* orthorhombic C4NbW2Zr (Imma), ordered Imma structure with 62% unlike-atom pairs: HSE06 (remark: doubtful: it includes the strain energy of another functional's geometry) energy relative to the P2/m ordering 60.06 meV atom⁻¹
* monoclinic HfPtSe8Zr2 (Pm): HSE06+D3(BJ) (remark: doubtful: it includes the strain energy of another functional's geometry) energy relative to the P2/m ordering -2.821 meV atom⁻¹
* orthorhombic Ca2InLaS4 (Cmmm): r2SCANh (remark: doubtful: it includes the strain energy of another functional's geometry) energy relative to the P2/m ordering -10.79 meV atom⁻¹
* rhombohedral Ga2SSe (R3m), ordered R3m structure with 50% unlike-atom pairs: MACE-MPA-0+D3(BJ) (machine-learned potential) energy relative to the P2/m ordering -0.310 meV atom⁻¹